Computed values

| Compound | Space group | Functional | Result | lab value |
|---|---|---|---|---|
| Al$_3$TaO$_7$ | P$\bar{1}$ | HSE06 | theoretical direct band gap 5.27 eV; bandgap calculated with spin–orbit coupling (SOC) 5.19 eV | - |
| Ba$_2$Ca$_2$MgSi$_2$N$_6$ | C2/c | r2SCAN | theoretical direct band gap 2.84 eV | - |
| Be$_2$Sn$_3$Se$_3$S$_3$Cl$_4$ | P2/m | HSE06 | theoretical direct band gap 1.74 eV | - |
| Rb$_3$Ca$_2$Br$_7$ | I4/mmm | HSE06 | theoretical direct band gap 5.55 eV | - |
| Ca$_2$TaSbO$_7$ | Imma | HSE06 | theoretical direct band gap 5.24 eV | - |
| MgTa$_2$O$_4$ | Pnnm | r2SCAN | theoretical direct band gap 1.98 eV | - |
| Sr$_3$Ga$_2$SnGe$_3$O$_{14}$ | P321 | r2SCAN | theoretical direct band gap 3.30 eV | - |
| scandium sesquiselenide | R$\bar{3}$c | HSE06 | theoretical direct band gap 2.12 eV; bandgap calculated with spin–orbit coupling (SOC) 1.87 eV | Sc2Se3 (Fddd): band gap 2.13 eV |